formula & symmetry & functional & volume [Å³/atom] \\
\hline
cubic Cd3MgO4 & P-43m & GAM & 16 \\
tetragonal GaIr2Ni & P4/mmm & PBEsol & 13 \\
trigonal N5Nb2Ru2Ta & P3m1 & BEEF-vdW & 11 \\
trigonal AsTi6 & P-31m & PET-OMAD-S (machine-learned potential) & 18 \\
K2GaF5 & P4/mmm & optB88-vdW & 17 \\
MgScInAl & Pmmm & AM05 & 20 \\
hexagonal LiNaO2 & P-6m2 & MACE-MPA-0 (machine-learned potential) & 12 \\
trigonal Cu3Ir4Si2 & P-3m1 & PBEsol & 13 \\